Compound & Symmetry & Case & Functional & Remark & Workfunction [eV] \\
\hline
nickel tantalum selenide NiTa$_{2}$Se$_{6}$ & - & Br on the Se site (site 2 of 3) in a sheet, site fraction 1/18 & r2SCAN+SOC & doubtful & 5.1 \\
magnesium lanthanum germanide Mg$_{3}$La$_{4}$Ge & #123 & (110) face, 5.6 Å slab & r²SCAN & - & 3.4 \\
NbCo$_{3}$ intermetallic & - & (0001)-oriented film, approx. thickness 14 Å, Rh instead of the outermost Co & HSE06 & - & 5.3 \\
NbGe2 & P6422 & (0001) surface, 9.0 Å film & HSE12 & - & 4.3 \\
NbFe$_{2}$In intermetallic & #225 & (110) face, 6.4 Å slab & PBEsol & - & 4.6 \\
palladium zirconium arsenide PdZrAs$_{2}$ & #129 & (100) face, 9.7 Å slab & PBEsol & - & 4.5 \\
Au$_{2}$Cu$_{2}$Sn$_{3}$Bi intermetallic & #156 & (11-20) face, 8.6 Å slab & PBEsol & - & 4.5 \\
CaCuSn intermetallic & #129 & (100) face, 11.1 Å slab & HSE06 & doubtful & 3.6 \\